DFT results

## InAl2P3 [Pmm2, No. 25], under uniaxial strain of +3% in the [010] direction
MACE-MPA-0 (machine-learned potential) results
strain energy Es: 6.803 meV atom⁻¹
uniaxial stress (+ tensile, − compressive): 3.186 GPa